We ran PBEsol ΔSCF on r²SCAN+rVV10 geometries on a surface O atom (bonded to H and Si, and to Hf of the adsorbate; level with the adsorbate-free surface's top heavy atom) beside the adsorbed product of the step O-Hf(NEtMe)3* + H2O → O-Hf(NEtMe)2(OH)* + HNEtMe (earlier: Hf(NEtMe)4 binds at O-H and loses NEtMe as HNEtMe) on α-cristobalite SiO2(101) with 4.9 single silanols per nm² (coverage 0.61 per nm²) (remark: its lab check passed, but had no case like this; the product may have lower forms) and found that its O 1s BE (vs. E_vac of the adsorbate-free surface, one-point calibration to experiment) is 538.84 eV and its O 1s binding energy shift relative to the substrate peak is 0.90 eV.